Calculated properties

When tetragonal ZrIr2Zn (space group P4/mmm) (ε_biax = +1.5% in the (110) plane, all other strains zero) is calculated with PBEsol (remark: without LO-TO splitting), the maximum zone-center phonon frequency (no LO-TO splitting) is 215 cm^-1.